* amorphous SiO₂ with 4.1×10¹⁴ OH/cm², H2O adsorbed on a full inhibitor layer of (dimethylamino)dimethyl(octyl)silane (bound by SiMe2(nOct)(NMe2) + H* → SiC10H23* + C2H7N; 2.8 per nm²), at a gas pressure of 10 Pa, in a 1.45 nm² simulation cell: transition-state theory on r²SCAN+rVV10 (remark: this method missed its lab check on layers' densities and losses; one patch of a glass that a learned potential made; the reference surface relaxed to a lower form; the slab has a lower form) log10 of the equilibrium fractional coverage by the intact molecule, ignoring reactions (250 °C) -7.4
* uncovered cubic TaN(100) in a distorted form, MoCl5 adsorbed on a full inhibitor layer of 3-hexyne (bound by hexyne → C6H9* + ½ H2; 3.2 per nm²), at a gas pressure of 10 Pa, in a 1.54 nm² simulation cell: transition-state theory on optB88-vdW//r²SCAN+rVV10 (remark: not checked against measurements; each molecule is taken to wait as the bound ion; its electronic state is in doubt; the adsorbed precursor is ionized, so this holds only at about one per cell; the ideal slab's distortion is peculiar to this cell; with estimated vibrations) log10 of the equilibrium fractional coverage by the intact molecule, ignoring reactions (400 °C) -1.1
* clean (0001) facet of Ru, reaction Ru(EtCp)2 → C14H17Ru* + H* (by C-H scission; Ru(EtCp)2 = bis(ethylcyclopentadienyl)ruthenium) at a full inhibitor layer of (tert-butyl)(dimethylamino)dimethylsilane (bound by SiMe2(tBu)(NMe2) → SiC8H20N* + ½ H2; 1.9 per nm²), in-plane cell area 1.57 nm²: rev-vdW-DF2//r²SCAN+rVV10 (remark: not checked against measurements; the inhibitors move aside, over an unknown barrier) reaction energy (from the separated reactants to the adsorbed products) 0.80 eV
* amorphous HfO2 with 6.7 OH per nm², H2O adsorbed on a full inhibitor layer of 2,2,6,6-tetramethyl-3,5-heptanedione (enol) (bound by Hthd + OH* → C11H19O2* + H2O; 1.7 per nm²), 1.19 nm² cell: r²SCAN+rVV10 (remark: one patch of a glass that a learned potential made) change in the cell's dipole moment on adsorption (positive if its positive end points outward) -0.07 e Å, zero-point correction to the adsorption energy 0.12 eV, harmonic entropy of adsorption (250 °C, 1 bar) -160 J/(mol K)
* amorphous Al2O3 with 7.2 F per nm², reaction RuCp2 → Ru(C5H5)* + C5H5* (RuCp2 = bis(cyclopentadienyl)ruthenium), 1.11 nm² cell, gas at 10 Pa: transition-state theory on optB88-vdW//r²SCAN+rVV10 (remark: r2SCAN+rVV10 missed its lab check on sticking probabilities; a lower path may exist; a structure isn't fully relaxed; one patch of a glass that a learned potential made; the product can fall back, so it assumes a further step that takes 1 s; the slab has a lower form) log10 of the net rate per site in s⁻¹, ignoring competing reactions (150 °C) -32.9, log10 of the net rate per site in s⁻¹, ignoring competing reactions (250 °C) -29.0, log10 of the net rate per site in s⁻¹, ignoring competing reactions (350 °C) -26.4, log10 of the net rate per site in s⁻¹, ignoring competing reactions (450 °C) -24.5
* clean (100) facet of Cu, bis(ethylcyclopentadienyl)ruthenium adsorbed on a full inhibitor layer of (dimethylamino)trimethylsilane (bound by SiMe3(NMe2) → SiC5H14N* + ½ H2; 2.0 per nm²), at a gas pressure of 10 Pa, in a 1.01 nm² simulation cell: transition-state theory on r²SCAN+rVV10 (remark: not checked against measurements; crowded by its periodic images; with estimated vibrations) log10 of the equilibrium fractional coverage by the intact molecule, ignoring reactions (250 °C) -7.4
* O-terminated TiN(111) with 1 ML O on the sites of the next N layer and H on 1/3 of the O atoms, bis(ethylcyclopentadienyl)ruthenium adsorbed on a full inhibitor layer of 3-hexyne (bound by hexyne + H* → C6H11*; 3.1 per nm²), less one molecule per cell,, at a gas pressure of 10 Pa, in a 1.62 nm² simulation cell: transition-state theory on rev-vdW-DF2//r²SCAN+rVV10 (remark: not checked against measurements; with estimated vibrations) log10 of the equilibrium fractional coverage by the intact molecule, ignoring reactions (250 °C) -10.4
* bare W(110), MoO2Br2 adsorbed on a full inhibitor layer of bis(dimethylamino)dimethylsilane (bound by SiMe2(NMe2)2 → SiC4H12N* + C2H6N*; 1.3 per nm²), less one molecule per cell,, 1.48 nm² cell: rev-vdW-DF2//r²SCAN+rVV10 (remark: not checked against measurements) molecular adsorption energy (negative if bound) -4.03 eV
* bare Si0.5Ge0.5(100), with buckled dimers (p(2×2)), reaction SiCl4 → SiCl3* + Cl*, 1.22 nm² cell, gas at 10 Pa: transition-state theory on HSE06-D3(BJ)//r²SCAN+rVV10 (remark: r2SCAN+rVV10 missed its lab check on sticking probabilities; a lower path may exist; one random arrangement of the alloy; the product may have a lower form; the saddle covers only part of the step) log10 of the net rate per site in s⁻¹, ignoring competing reactions (350 °C) 1.7, log10 of the net rate per site in s⁻¹, ignoring competing reactions (450 °C) 1.6
* (110)-oriented Mo with a (2×1) superstructure of O in threefold hollows (one O per two surface Mo atoms), tricarbonyl(trimethylenemethane)ruthenium adsorbed, in-plane cell area 1.12 nm²: transition-state theory on optB88-vdW//r²SCAN+rVV10 (remark: not checked against measurements; a lower, reacted state exists) Arrhenius activation energy of molecular desorption (250 °C) 0.67 eV, log10 of the rate constant of molecular desorption in s⁻¹ (150 °C) 11.0, log10 of the rate constant of molecular desorption in s⁻¹ (250 °C) 12.6
* Mo(PhEt)2-exposed amorphous TiO₂ (4.1 OH·nm⁻²) carrying O-Mo(PhEt)(PhEt·H)* from reaction with O-H*, reaction Mo(PhEt)(PhEt·H)* + H2 → MoH(PhEt)* + PhEt·H2, in-plane cell area 1.46 nm²: rev-vdW-DF2//r²SCAN+rVV10 (remark: not checked against measurements; one patch of a glass that a learned potential made; other bonds change too; the precursor's own reaction is doubtful) reaction energy (from the separated reactants to the adsorbed products) 0.58 eV, reaction energy (from the separated reactants to the separated products) 1.32 eV, desorption energy of the gaseous product 0.74 eV
* amorphous Si3N4 with 4.3 NH2 and 4.3 NH per nm², reaction N-H* + MoCp2H2 → N-MoH2(C5H5)* + CpH (MoCp2H2 = bis(cyclopentadienyl)dihydridomolybdenum) at a full inhibitor layer of acetic acid (bound by AcOH + NH2* → C2H3O2* + NH3; 4.3 per nm²), less one molecule per cell,, 1.16 nm² cell, gas at 10 Pa: transition-state theory on ωB97M-V//r²SCAN+rVV10 (remark: not checked against measurements; its edge-sharing tetrahedra may be unusually reactive; one patch of a glass that a learned potential made; the slab has a lower form; with estimated vibrations) log10 of the net rate per site in s⁻¹, ignoring competing reactions (150 °C) -36.5, log10 of the net rate per site in s⁻¹, ignoring competing reactions (250 °C) -29.9, log10 of the net rate per site in s⁻¹, ignoring competing reactions (350 °C) -25.3
* hydroxyl-covered wurtzite ZnO(0001) (bridging OH coverage 5.6 nm⁻²), bis(ethylcyclopentadienyl)ruthenium adsorbed on a full inhibitor layer of (dimethylamino)trimethylsilane (bound by SiMe3(NMe2) + H* → SiC3H9* + C2H7N; 2.8 per nm²), in-plane cell area 1.44 nm²: rev-vdW-DF2//r²SCAN+rVV10 (remark: not checked against measurements; the polar slab has an unscreened field) molecular adsorption energy (negative if bound) -0.46 eV
* OH-terminated a-MoO₃ (4.1 OH/nm²) as a model for molybdenum native oxide, reaction C6H11O* + H2 → C6H12O + H* at a full inhibitor layer of 3-hexyne (bound by hexyne + H* → C6H11*; 2.7 per nm²), in-plane cell area 1.46 nm²: optB88-vdW//r²SCAN+rVV10 (remark: r2SCAN+rVV10 missed its lab check on layers' densities and losses; one patch of a glass that a learned potential made) activation barrier (from the adsorbed state) 2.44 eV, transition-state energy (relative to the separated reactants) 2.29 eV, reaction energy (from the separated reactants to the adsorbed products) 1.19 eV, reaction energy (from the separated reactants to the separated products) 2.01 eV, desorption energy of the gaseous product 0.82 eV
* OH-terminated wz-CoO(0001), 5.7 bridge-bonded OH per nm², a model for cobalt's native oxide, HfI4 adsorbed, in-plane cell area 1.40 nm²: rev-vdW-DF2//r²SCAN+rVV10 (remark: not checked against measurements; includes a rearrangement of the surface; this method nearly closes the oxide's gap) molecular adsorption energy (negative if bound) -3.64 eV
* amorphous InGaZnO4 with 6.9 OH per nm², reaction O-H* + HfCp(NMe2)3 → O-Hf(C5H5)(NMe2)2* + HNMe2 (HfCp(NMe2)3 = (cyclopentadienyl)tris(dimethylamido)hafnium), 1.16 nm² cell: optB88-vdW//r²SCAN+rVV10 (remark: not checked against measurements; one patch of a glass that a learned potential made; the slab has a lower form) reaction energy (from the separated reactants to the adsorbed products) -2.48 eV, reaction energy (from the separated reactants to the separated products) -1.84 eV, desorption energy of the gaseous product 0.64 eV
* clean (111) facet of Rh, HfCl4 adsorbed on a full inhibitor layer of aniline (bound by aniline → C6H6N* + ½ H2; 3.0 per nm²), in-plane cell area 0.99 nm²: r²SCAN+rVV10 (remark: not checked against measurements; r2SCAN+rVV10's magnetism here may be an artefact) molecular adsorption energy (negative if bound) -1.06 eV
* bare Ir(111), reaction HfCp(NMe2)3 → Hf(C5H5)(NMe2)2* + NMe2* (HfCp(NMe2)3 = (cyclopentadienyl)tris(dimethylamido)hafnium), 1.02 nm² cell: rev-vdW-DF2//r²SCAN+rVV10 (remark: not checked against measurements; the path is probably at a poor site) reaction energy (from the separated reactants to the adsorbed products, with the surface annealed) -2.82 eV
* Cu native-oxide surrogate, Cu₂O(100) with 5.6 bridging OH per square nanometer, reaction O-H* + hexyne → O-(hexyne·H)* (with one of the surface's O pulled off it and onto the C; hexyne = 3-hexyne), at a gas pressure of 10 Pa, in a 1.43 nm² simulation cell: transition-state theory on HSE06-D3(BJ)//r²SCAN+rVV10 (remark: r2SCAN+rVV10 missed its lab check on sticking probabilities; a lower path may exist) log10 of the net rate per site in s⁻¹, ignoring competing reactions (150 °C) -15.2, log10 of the net rate per site in s⁻¹, ignoring competing reactions (250 °C) -12.5, log10 of the net rate per site in s⁻¹, ignoring competing reactions (350 °C) -10.7, log10 of the net rate per site in s⁻¹, ignoring competing reactions (450 °C) -9.4